amorphous SiBCN with 8 at.% H (Si28B24N54C8H10 model), reaction Si-C + HBr → Si-Br + H-C of one molecule with one Si-C bond, at one 1.93 Å bond picked for a low transition state, with the attacked Si bonded to 3 N and 1 C, and the leaving C to 2 B and 2 Si at angles of 95°, 112° and 129° to the bond
functional: r2SCAN+rVV10
remark: the glass is a bond-switching model; this glass's gap and easiest reactions may be those of defects
calculated electronic gap of the cell at k = 0 before the gas molecule enters: 2.74 eV
calculated band gap E_g of the simulation cell (Γ point, pre-reactive complex): 2.73 eV
calculated E_g(Γ) at the transition state: 2.62 eV
calculated Γ-point band gap of the product supercell: 2.74 eV

hydrogenated amorphous silicon carbonitride (SiCN:H) with 39% H (modelled as Si36N22C28H54), reaction Si-CH3 + HBr → Si-Br + CH4 of one molecule with one Si-CH3 bond, at one 1.87 Å bond picked as typical, with the attacked Si bonded to 1 H and 3 C, and the leaving C to 3 H and 1 Si at angles of 105°, 113° and 114° to the bond
functional: r2SCAN+rVV10
remark: the glass is a bond-switching model
calculated electronic gap of the cell at k = 0 before the gas molecule enters: 3.89 eV
calculated band gap E_g of the simulation cell (Γ point, pre-reactive complex): 3.88 eV
calculated Γ-point band gap of the product supercell: 3.88 eV